According to DFT (r2SCAN), a neutral Te vacancy (site 1 of 6) in rhombohedral Zn3Cd5Se2Te6 [R3m] (48 atoms/cell) has an average nearest-neighbor outward relaxation at the defect site of -0.494 angstrom and a largest atomic shift in the host crystal of 0.876 angstrom. According to r2SCAN+SOC, neutral antisite Hg on the Te sublattice (next to 3 Cd and 1 Zn) in rhombohedral ZnHgCd4Te6 [R3] (24-site supercell, all Δμ = 0 relative to the elemental phases) (remark: doubtful: it includes the strain energy of another functional's geometry) has a ΔEf of 2.6 eV. At the DFT (r2SCAN) level, Ba substituting for Sr in Sr2H3NO6 [P-62m] (1 in 4) shows a cell length a of 6.690 angstrom, a unit-cell edge length c of 3.620 angstrom, an average distance from the impurity site to the 15 nearest atoms of 2.888 angstrom and a relative change in mean atomic volume of 4.709 %. According to DFT (r2SCAN), a neutral Si vacancy (site 5 of 9) in trigonal SnSi3 [P3m1] (48 atoms/cell) has an average nearest-neighbor outward relaxation at the defect site of -0.585 angstrom and a largest atomic shift in the host crystal of 2.165 angstrom. At the DFT (PBEsol) level, Mg4Pd5Au4 [P-1] shows a D(E) averaged from about 0.4 eV below to about 0.4 eV above EF of 0.354 states/eV per atom. At the DFT (r2SCAN) level, a neutral Ba vacancy in cubic InPtBa2O6 [Fm-3m] (30-site supercell, all Δμ = 0 relative to the elemental phases) shows a ΔEf of 9.1 eV. At the SG4 level, the (001) surface of La2Au [Pnma] (4.7 Å film) (remark: doubtful: it includes the strain energy of another functional's geometry) shows a specific surface energy of 0.8 J/m². According to hybrid DFT (HSE06), a 2D form of monoclinic CrNbS5 [P2_1/m] (2-layer) (remark: doubtful: the differences between the cells may be largely numerical noise or rounding) has an E_vac − EF of 5.4 eV. At the hybrid DFT (HSE06) level, the (110) surface plane of cubic SrGeF6 [Fm-3m] (11.9 Å thick film) shows a valence band maximum below the vacuum level of 9.7 eV. According to DFT (r2SCAN), neutral antisite Te on the Sn sublattice in monoclinic SnLa4PTe2 [P2/m] (32 atoms/cell) has a D(E) averaged from about 0.4 eV below to about 0.4 eV above EF of 0.405 states/eV per atom. According to HSE06+D3, a sheet of MgVI4 [P2/m] (1 layer) (remark: doubtful) has a mh* (harmonic average over directions) of 3.026 m0. At the OFR2 level, Fe2Ir2Mn2AlGa [P-4m2] shows a magnetization M of 1.5 μ_B/atom. At the TASK level, a 2D form of monoclinic Mo2WSSe5 [Cm] (2-layer) shows a calculated smallest direct gap of 1.560 eV. At the DFT (r2SCAN) level, a neutral Ni vacancy in cubic Sn4Ni4Ca3 [I-43m] (33-site supercell, all Δμ = 0 relative to the elemental phases) shows a ΔEf of 0.9 eV. According to HISS+SOC, the (110) surface of TlCuZrSe3 [Cmcm] (3.7 Å film) has a calculated bandgap of 1.2 eV. According to DFT (r2SCAN), Sc3CoCu2 [Cmmm] has a cell length a of 4.552 angstrom, a lattice parameter b of 13.63 angstrom and a unit-cell edge length c of 3.190 angstrom. According to DFT (PBEsol), SrO3 [Aea2] has a volume of 14 Å³ per atom. According to DFT (LDA), a P-for-Se substitution (3-fold site) in rhombohedral Sb3Se4 [R-3m] (1-in-16 replacement) (remark: doubtful: it includes the strain energy of another functional's geometry) has an energy of substitution of 0.4 eV. According to hybrid DFT (HSE06), tetragonal Ti3WC4 [I4/mmm] (remark: doubtful: it includes the strain energy of another functional's geometry) has an E_form of -0.8 eV/atom. According to hybrid DFT (HSE06), the (100) surface plane of tetragonal SnNiRhLaAs [P4/nmm] (12.8 Å thick film) (remark: doubtful: it includes the strain energy of another functional's geometry) has a specific surface energy of 1.0 J/m². At the DFT (PBEsol) level, YNiP2 [I-4m2] shows a volume of 16 Å³ per atom. According to SCAN, triclinic Ga2Al2PAs2Sb [P1] (remark: doubtful: it includes the strain energy of another functional's geometry) has an E_form of -0.4 eV/atom. According to HSE03, hexagonal Cu4Hf3Si2 [P-62m] has a D(E) averaged from about 0.4 eV below to about 0.4 eV above EF of 0.273 states/eV per atom. According to DFT (r2SCAN), rhombohedral PbInTlCaBr6 [R3] has a D_calc of 4.698 g cm⁻³, an avg. NN distance rNN of 2.998 angstrom, a cell length a of 8.015 angstrom, a unit-cell edge length c of 19.93 angstrom, a mean nearest-neighbour (NN) distance of indium for a coordination number of 6 of 3.338 angstrom and a mean nearest-neighbour (NN) distance of thallium for a coordination number of 6 of 3.377 angstrom.